GGA-PBEsol predicts that the (010) surface of TiVO4 in Cmmm (9.8 Å film) has an electronic density of states near the Fermi level (within about 0.2 eV) of 0.344 states/eV per atom, a spin polarization P close to the Fermi level of 99.09 % and a largest atomic spin magnetic moment of 1.330 μ_B.
HSE06@PBE predicts that thortveitite-type In2Si2O7 has a computed direct band gap of 4.768 eV.
PBE0@PBE gives Sr2MgH6 (strontium magnesium hydride) in P-3m1, No. 164 a computed direct band gap of 4.859 eV.
r²SCAN predicts that Si-site Sb (site 4 of 4) in Ta3NbSi4C8 in P3m1, No. 156 (8.33% Sb) has an electronic density of states near the Fermi level (within about 0.4 eV) of 0.196 states/eV per atom.
PBE+D3(BJ) gives Mg2Ge2As3P in C2 an electron band mass of 0.08 m_0.
GGA-PBE gives Pb2SnSTe2 in Cm, No. 8 an electron band mass of 0.16 m_0.
r²SCAN gives a neutral Al-on-Ga antisite defect (site 2 of 3) in InGa3AlSb5 (indium gallium aluminum antimonide) in Cm, No. 8 (30-atom cell, from the pure elements) (remark: doubtful: it includes the strain energy of another functional's geometry) a defect formation energy of -0.05 eV.
MACE-MPA-0 (machine-learned potential) predicts that Gd2Bi4O8ICl in I4/mmm has an arithmetic mean of the Voigt and Reuss shear moduli of 29.83 GPa, a VRH-averaged elastic modulus E of 78.37 GPa, a largest normal-mode wavenumber at the simulation cell's Brillouin-zone center of 516.9 cm-1 and an E_mix (ref. GdBi2O4I and GdBi2O4Cl, both P4/mmm) of 3.386 meV/atom.
PET-MAD-S 1.6 (machine-learned potential) predicts that the (110) surface of HfSnS4 (hafnium tin sulfide) in Imma, No. 74 (5.1 Å film) has a surface energy γ of 0.48 J/m^2.
r²SCAN gives a neutral vacancy on the Cl sublattice in rock-salt AgCl in Fm-3m, No. 225 (32-atom cell, Ag-rich) (remark: doubtful: it includes the strain energy of another functional's geometry) a defect formation energy of 0.59 eV.
PBE+D3(BJ) predicts that Se-site As (3-fold site) in rhombohedral Bi2Se3 (4.76% As) has a cell length a of 4.129 Å, a lattice parameter c of 28.31 Å, an avg. dopant–NN distance (3 neighbors) of 2.830 Å and a relative change in mean atomic volume of -0.829 %.
PBEsol+D3(BJ) predicts that H5As3O10 in P-1, No. 2 (remark: doubtful) has a hole effective mass (harmonic mean over directions) of 5.059 m_0.
When GaAs (phase not stated) is measured, the band gap is 1.43 eV (E0 gap). PBE0@PBE predicts that wurtzite GaAs has a computed band gap E_g of 1.77 eV.
GGA-PBE predicts that A15 Nb3Ga has a formation energy from the elements of -0.19 eV per atom.
GGA-PBE gives the neutral C interstitial in PdZn intermetallic in R-3m, No. 166 (32-atom cell, Pd-rich) (remark: doubtful: it includes the strain energy of another functional's geometry) a defect formation energy of 3.51 eV.
r²SCAN gives a (100) film of Y2Ni2Ge (about 8 Å thick (on the ordered crystal's own axes), with Co for the outermost Ni) (remark: doubtful) an electronic density of states near the Fermi level (within about 0.2 eV) of 0.813 states/eV per atom.
MACE-MPA-0 (machine-learned potential) gives LaBiPb2 in P4/mmm an arithmetic mean of the Voigt and Reuss shear moduli of 14.22 GPa, a VRH-averaged elastic modulus E of 38.96 GPa, a largest normal-mode wavenumber at the simulation cell's Brillouin-zone center of 94.51 cm-1, a polycrystalline Poisson's ratio ν (Hill average) of 0.370, a polycrystalline longitudinal sound velocity of 2.603 km s⁻¹ and a polycrystalline transverse sound velocity of 1.182 km s⁻¹.
GGA-PBE predicts that the (11-20) surface of CdSnSb2 (cadmium tin antimonide) in R3m, No. 160 (4.7 Å film) has an E_vac − E_VBM of 4.92 eV.
HSE03 gives a 2D sheet of Sb2SeTe2 in R3m, No. 160 (1 layer) (remark: doubtful) an E_vac − E_VBM of 5.62 eV.
rev-vdW-DF2 predicts that the (010) surface of PdPtTe2 in P21/m (8.0 Å film) has a computed band gap E_g of 0.00 eV.
r²SCAN predicts that the (100) surface of HfO2 (hafnium oxide) in P4_2/nmc, No. 137 (8.9 Å film) has an E_vac − E_VBM of 5.33 eV.
DFT-LDA predicts that a neutral O interstitial in Cu2InGaO4 in P-3m1 (32-atom cell) has a net spin magnetisation per cell of 0.000 μ_B and a largest atomic spin magnetic moment of 0.000 μ_B.
GGA-PBEsol predicts that the neutral Li interstitial in Lu2NbVO8 (lutetium niobium vanadium oxide) in I-4, No. 82 (24-atom cell, from the pure elements) has a defect formation energy of -0.34 eV.
DFT-LDA predicts that Cu-site Pt (site 1 of 2) in Cu2ZnGeSe4 in I-4, No. 82 (1 in 8) has a substitution energy of 1.16 eV.